Simulation summary

formula; symmetry; case; theory; result
LiAgO; I4/mmm; -; PBE; "elastic constant C44 15.75 GPa; Hill-averaged Poisson ratio 0.337; v_L (polycrystal) 4.253 km/s; transverse elastic wave velocity in the polycrystal 2.110 km/s; Debye temperature from elastic constants 294.8 K"
Ni; -; (110) film, about 7 Å thick, with Pt for the outermost Ni; PBEsol; net spin moment 0.59 μB per atom